DFT-LDA gives B₂SbAs (#156) (remark: doubtful: it includes the strain energy of another functional's geometry) an E − E(Cm order, 44% unlike pairs) of 10.27 meV atom⁻¹.